Computed values

GaLaZn (P6_3/mmc, no. 194); r²SCAN; 450 nm reflectance 50 %; 550 nm reflectance 48 %; 633 nm reflectance 50 %; 650 nm reflectance 51 %
TiPd6Au (P4/mmm); r²SCAN; 450 nm reflectance 67 %; 550 nm reflectance 68 %; 633 nm reflectance 69 %; 650 nm reflectance 68 %
CaGe3La2Pt4 (P-4m2, no. 115); r²SCAN; 450 nm reflectance 44 %; 550 nm reflectance 38 %; 633 nm reflectance 44 %; 650 nm reflectance 44 %
In5PdPtSr (Imm2, no. 44); r²SCAN; 450 nm reflectance 59 %; 550 nm reflectance 66 %; 633 nm reflectance 68 %; 650 nm reflectance 68 %
Sr3Au11 (Immm); r²SCAN; 450 nm reflectance 46 %; 550 nm reflectance 52 %; 633 nm reflectance 69 %; 650 nm reflectance 70 %
BRh2 (Fdd2, no. 43); r²SCAN; 450 nm reflectance 50 %; 550 nm reflectance 59 %; 633 nm reflectance 62 %; 650 nm reflectance 63 %
Ca3InZn2 (Cmmm, no. 65); r²SCAN; 450 nm reflectance 58 %; 550 nm reflectance 55 %; 633 nm reflectance 53 %; 650 nm reflectance 54 %
MoPt2Zn (P4/mmm, no. 123); r²SCAN; 450 nm reflectance 57 %; 550 nm reflectance 56 %; 633 nm reflectance 59 %; 650 nm reflectance 60 %
LaZrSn (P4/nmm); r²SCAN; 450 nm reflectance 45 %; 550 nm reflectance 50 %; 633 nm reflectance 47 %; 650 nm reflectance 47 %
La3YP4 (Cmmm); r2SCAN+rVV10; 450 nm reflectance 32 %; 550 nm reflectance 32 %; 633 nm reflectance 34 %; 650 nm reflectance 34 %
Co2CuGaSc4 (R-3m, no. 166); r²SCAN; 450 nm reflectance 41 %; 550 nm reflectance 46 %; 633 nm reflectance 48 %; 650 nm reflectance 47 %
GdLa3O (Pm-3m, no. 221); r2SCAN+rVV10; 450 nm reflectance 63 %; 550 nm reflectance 64 %; 633 nm reflectance 67 %; 650 nm reflectance 67 %
Sr2IrPt3Si4 (P-4m2); r²SCAN; 450 nm reflectance 48 %; 550 nm reflectance 57 %; 633 nm reflectance 60 %; 650 nm reflectance 59 %
Sr3Pd4Si2 (C2/m); r²SCAN; 450 nm reflectance 42 %; 550 nm reflectance 49 %; 633 nm reflectance 52 %; 650 nm reflectance 54 %
BiSc6Se2S3 (C2/m); r²SCAN; 450 nm reflectance 31 %; 550 nm reflectance 37 %; 633 nm reflectance 42 %; 650 nm reflectance 43 %
SrLaPt2 (Amm2); r²SCAN; 450 nm reflectance 49 %; 550 nm reflectance 45 %; 633 nm reflectance 43 %; 650 nm reflectance 43 %